Computed values

| Crystal | Case | Method | Remark | Optical effective mass along c (undoped host with as many holes in rigid bands) [m_e] | Optical effective mass perpendicular to c (undoped host with as many holes in rigid bands) [m_e] |
|---|---|---|---|---|---|
| 2H-phase MoSe₂ (P63/mmc) with 1% As-for-Se substitution (dopant concentration 3.2×10²⁰ cm⁻³) | neutral dopants periodically arranged in the layered bulk, cell fixed to the undoped r2SCAN+rVV10 one, spin-orbit interaction omitted | r²SCAN on r²SCAN+rVV10 geometries | the same calculation in HSE06 missed its lab check | 1.24 | 0.864 |
| Al-doped 4H-SiC (P6₃mc, 0.781% of Si sites substituted, 3.8×10²⁰ cm⁻³) | periodically repeated neutral dopants, h site coordinated by 4 C, r2SCAN lattice constants of the pristine host, site symmetry 3m, no SOC | TASK on r²SCAN geometries | the same calculation in HSE06 missed its lab check; another form is close in energy, and other methods may prefer it | 1.13 | 1.14 |